When C$_{24}$H$_{24}$N$_{6}$O$_{8}$S$_{2}$Zn (P$\bar{1}$, #2) is calculated with r2SCAN+SOC, the valence-band spin splitting is 0.00 meV, the α (VB spin splitting) is 0.00 eV Å, the spin splitting of the conduction band is 0.00 meV and the coefficient α of the linear-in-k spin splitting in the conduction band is 0.00 eV Å.